Simulation summary

PET-OMAD-S (machine-learned potential) predicts that In5Al2Sb3As4 (R3m) (remark: without LO-TO splitting) has a highest optical phonon frequency at Γ of 345 1/cm.